When intermetallic Hf3VPt4 (space group I4mm) is calculated with PET-OMAD-S (machine-learned potential) (remark: doubtful: the cell and its end members may not have kept one structure), the mixing energy relative to HfPt and VPt in the P4/nmm structure is 33.89 meV per atom.